Ag3AsSe4 (space group P-43m); DFT-LDA; formation energy per atom 0.1 eV atom⁻¹
FeIrPtTi (space group Pmmm); r2SCAN meta-GGA (remark: doubtful); formation energy per atom -0.7 eV atom⁻¹
Br6GaLuRb2 (space group R-3); optB88-vdW; formation energy per atom -2.0 eV atom⁻¹
AsNbP3Ta3 (space group Cm); HSE06 hybrid DFT (remark: doubtful: it includes the strain energy of another functional's geometry); formation energy per atom -1.0 eV atom⁻¹